Crystal; System; Functional; Remark; Electronic reaction energy [eV]; Reaction free energy with each gas at 1 bar (200 °C) [eV]; Reaction free energy with each gas at 1 bar (300 °C) [eV]; Reaction free energy with each gas at 1 bar (400 °C) [eV]
reaction Rh(acac)3(g) + 9 Zn(C2H5)2(g) → Rh(s) + 9 Zn(g) + 45/2 C2H4(g) + 6 CO(g) + 21/2 H2(g); acac: acetylacetonate; rev-vdW-DF2; this method missed its lab check, putting depositions too far uphill; 28.98; 1.02; -4.04; -9.07
reaction WOCl4(g) + 10 SiH3Cl(g) → WSi2(s) + 7 SiCl2(g) + SiO(g) + 15 H2(g); -; r2SCAN+rVV10//rev-vdW-DF2; this method missed its lab check, putting depositions too far uphill; 10.11; 2.20; 0.74; -0.74
reaction Ru(dmpd)2(g) + 28 H2O(g) → Ru(s) + 14 CO2(g) + 39 H2(g); dmpd: 2,4-dimethylpentadienyl; rev-vdW-DF2; this method missed its lab check, putting depositions too far uphill; 13.73; -5.64; -8.24; -10.93
reaction Co(iPr-dad)2(g) + SiH3N(CH3)2(g) → CoSi(s) + 2 CH3CH(CH3)NCCHNC(CH3)CH3(g) + CH3NCH2(g) + 4 H2(g); iPr-dad: 1,4-diisopropyl-1,4-diazabutadiene; RPBE//rev-vdW-DF2; this method missed its lab check, putting depositions too far uphill; 2.51; -1.81; -2.56; -3.31
reaction Ir(acac)(CO)2(g) + 1/2 SiH4(g) → Ir(s) + 1/2 SiH3OC(CH3)(CHC(CH3)(O))(g) + 2 CHCOH(g) + 1/2 CO2(g); acac: acetylacetonate; RPBE//rev-vdW-DF2; this method missed its lab check, putting depositions too far uphill; 5.02; 3.65; 3.39; 3.12
reaction MoO2(acac)2(g) + 4 HCHO(g) → Mo(s) + 2 C2H2(g) + 10 CO(g) + 9 H2(g); acac: acetylacetonate; rev-vdW-DF2; this method missed its lab check, putting depositions too far uphill; 16.90; 3.88; 1.65; -0.60
reaction Al3Sc(s) + Al(CH3)3(g) → Al4C3(s) + ScH2(s) + 7/2 H2(g); -; RPBE//rev-vdW-DF2; this method missed its lab check, putting depositions too far uphill; 1.20; -0.26; -0.40; -0.55
reaction PtF6(g) + 5/2 SiH2Cl2(g) → PtSi(s) + 3/2 SiF4(g) + 5 HCl(g); -; rev-vdW-DF2; this method missed its lab check, putting depositions too far uphill; -13.83; -15.51; -15.85; -16.19
reaction 3 IrF6(g) + 11/2 SiH2Cl2(g) → Ir3Si(s) + 9/2 SiF4(g) + 11 HCl(g); -; r2SCAN+rVV10//rev-vdW-DF2; this method missed its lab check, putting depositions too far uphill; -35.22; -39.30; -40.12; -40.94
reaction TiI4(g) + 3/2 [AlI3]2(g) + 13/2 H2(g) → Al3Ti(s) + 13 HI(g); -; RPBE//rev-vdW-DF2; this method missed its lab check, putting depositions too far uphill; 11.79; 8.56; 7.97; 7.40
reaction 2 Ni(CH2CHCH2)Cp(g) + SiCl4(g) + 4 H2(g) → Ni2Si(s) + 2 CpH(g) + 2 CH3CHCH2(g) + 4 HCl(g); -; RPBE//rev-vdW-DF2; this method missed its lab check, putting depositions too far uphill; -0.99; -1.88; -2.13; -2.37
the reaction MoBr4(g) + 4 SiH3CH3(g) → MoSi2(s) + 2 SiBr2(g) + 6 H2(g) + 4 CH3(g); -; rev-vdW-DF2; this method missed its lab check, putting depositions too far uphill; 7.43; 2.56; 1.70; 0.82
reaction NbBr5(g) + 2 SiHCl3(g) + 9/2 H2(g) → NbSi2(s) + 5 HBr(g) + 6 HCl(g); -; r2SCAN+rVV10//rev-vdW-DF2; this method missed its lab check, putting depositions too far uphill; 6.93; 4.46; 3.96; 3.47
reaction 2 Ru(dmbd)(CO)3(g) + Si3H8(g) → Ru2Si3(s) + 6 C2H2(g) + 6 CO(g) + 8 H2(g); dmbd: 2,3-dimethylbutadiene; rev-vdW-DF2; this method missed its lab check, putting depositions too far uphill; 17.36; 4.46; 2.16; -0.15
reaction 3 Pt(MeCp)(CH3)3(g) + 1/2 Si2Cl6(g) → Pt3Si(s) + 3 cyclo[C(CH2)CHCHCHCH](g) + 9/4 C2H4(g) + 9/2 CH4(g) + 3 HCl(g); -; rev-vdW-DF2; this method missed its lab check, putting depositions too far uphill; -0.38; -6.87; -8.07; -9.25
the reaction Ni(Me-amd)2(g) + 3 SiH2I2(g) → NiSi(s) + 2 CH3NC(CH3)NCH2(g) + 2 SiHI3(g) + 3 H2(g); Me-amd: N,N'-dimethylacetamidinate; optB88-vdW//rev-vdW-DF2; this method missed its lab check, putting depositions too far uphill; 0.78; -1.34; -1.70; -2.07